Calculated properties

Within DFT-LDA, Gd-substituted Pbca Hf0.5Zr0.5O2 (antipolar orthorhombic), Gd/(all cations) = 6.25%, compensating O vacancy site fraction = 1.56% (film constrained in plane to the (111) net of the polar phase, biaxially strained by -2%, own lowest-energy orientation, alloy modeled by one Hf15Zr15Gd2O63 SQS) (remark: not checked against measurements) is found to have a shortest edge of the pseudocubic cell of 4.953 Å, a middle edge of the pseudocubic cell of 5.010 Å and a longest edge of the pseudocubic cell of 5.170 Å. Within DFT (PBEsol), O-deficient, Tb-doped monoclinic ZrO2 (P21/c), 6.25% of cation sites holding Tb and 1.56% of O sites empty for charge neutrality (fully relaxed, single Zr30Tb2O63 SQS) (remark: not checked against measurements) is found to have a shortest edge of the pseudocubic cell of 5.166 Å, a middle edge of the pseudocubic cell of 5.217 Å and a longest edge of the pseudocubic cell of 5.325 Å. Within r2SCAN+rVV10, tetragonal (P42/nmc) Hf0.5Zr0.5O2 with Er on 6.25% of the cation sites and compensating vacancies on 1.56% of the O sites (clamped to the polar phase's (001) plane at 0% biaxial strain, in its own lowest orientation, one quasi-random Hf15Zr15Er2O63 cell) (remark: not checked against measurements; the tetragonal cell is distorted, and is tetragonal only on average) is found to have a shortest edge of the pseudocubic cell of 5.054 Å, a middle edge of the pseudocubic cell of 5.093 Å and a longest edge of the pseudocubic cell of 5.261 Å. O-deficient, Y-doped monoclinic ZrO2 (P21/c), 6.25% of cation sites holding Y and 1.56% of O sites empty for charge neutrality (film constrained in plane to the (001) net of the polar phase, biaxially strained by 0%, own lowest-energy orientation, alloy modeled by one Zr30Y2O63 SQS) was studied in r2SCAN meta-GGA (remark: not checked against measurements), where its shortest edge of the pseudocubic cell equals 5.088 Å, its middle edge of the pseudocubic cell equals 5.296 Å and its longest edge of the pseudocubic cell equals 5.341 Å. Gd/Nb co-doped orthorhombic Pbcn HfO2 with 6.25% Gd and 6.25% Nb on the cation sites (fully relaxed, single Hf28Gd2Nb2O64 SQS) was studied in r2SCAN meta-GGA (remark: not checked against measurements), where its shortest edge of the pseudocubic cell equals 4.933 Å, its middle edge of the pseudocubic cell equals 5.228 Å and its longest edge of the pseudocubic cell equals 5.746 Å. Within DFT-LDA, monoclinic (P21/c) Hf0.5Zr0.5O2 with La on 12.5% of the cation sites and Nb on 12.5% of the cation sites (stress-free, one quasi-random Hf12Zr12La4Nb4O64 cell) (remark: not checked against measurements) is found to have a shortest edge of the pseudocubic cell of 5.115 Å, a middle edge of the pseudocubic cell of 5.232 Å and a longest edge of the pseudocubic cell of 5.239 Å. Within DFT (PBEsol), antipolar orthorhombic (Pbca) Hf0.5Zr0.5O2 with Dy on 6.25% of the cation sites and compensating vacancies on 1.56% of the O sites (stress-free, one quasi-random Hf15Zr15Dy2O63 cell) (remark: not checked against measurements) is found to have a shortest edge of the pseudocubic cell of 5.024 Å, a middle edge of the pseudocubic cell of 5.088 Å and a longest edge of the pseudocubic cell of 5.247 Å. Within r2SCAN+rVV10, tetragonal P42/nmc ZrO2 with Be substituting 3.12% of the cation sites and charge-compensating vacancies on 1.56% of the O sites (film constrained in plane to the (001) net of the polar phase, biaxially strained by 0%, own lowest-energy orientation, alloy modeled by one Zr31BeO63 SQS) (remark: not checked against measurements; the tetragonal cell is distorted, and is tetragonal only on average) is found to have a shortest edge of the pseudocubic cell of 5.072 Å, a middle edge of the pseudocubic cell of 5.077 Å and a longest edge of the pseudocubic cell of 5.270 Å. Within r2SCAN meta-GGA, La-substituted Pbca Hf0.5Zr0.5O2 (antipolar orthorhombic), La/(all cations) = 6.25%, compensating O vacancy site fraction = 1.56% (film constrained in plane to the (001) net of the polar phase, biaxially strained by -1%, own lowest-energy orientation, alloy modeled by one Hf15Zr15La2O63 SQS) (remark: not checked against measurements) is found to have a shortest edge of the pseudocubic cell of 5.027 Å, a middle edge of the pseudocubic cell of 5.147 Å and a longest edge of the pseudocubic cell of 5.245 Å. non-polar orthorhombic (Pbcn) HfO2 with Al on 6.25% of the cation sites and compensating vacancies on 1.56% of the O sites, with the dopants filling adjacent cation planes in turn, normal to the polar phase's b axis (stress-free, Hf30Al2O63 cell) was studied in r2SCAN+rVV10 (remark: not checked against measurements), where its shortest edge of the pseudocubic cell equals 4.896 Å, its middle edge of the pseudocubic cell equals 5.168 Å and its longest edge of the pseudocubic cell equals 5.651 Å. Within r2SCAN meta-GGA, monoclinic (P21/c) Hf0.5Zr0.5O2 with Lu on 12.5% of the cation sites and Nb on 12.5% of the cation sites (stress-free, one quasi-random Hf12Zr12Lu4Nb4O64 cell) (remark: not checked against measurements) is found to have a shortest edge of the pseudocubic cell of 5.134 Å, a middle edge of the pseudocubic cell of 5.207 Å and a longest edge of the pseudocubic cell of 5.317 Å. Within DFT (PBEsol), ZrO2 with the monoclinic P21/c structure and 6.25% cationic substitution by Ti (film constrained in plane to the (001) net of the polar phase, biaxially strained by 0%, own lowest-energy orientation, alloy modeled by one Zr30Ti2O64 SQS) (remark: not checked against measurements) is found to have a shortest edge of the pseudocubic cell of 5.030 Å, a middle edge of the pseudocubic cell of 5.249 Å and a longest edge of the pseudocubic cell of 5.266 Å.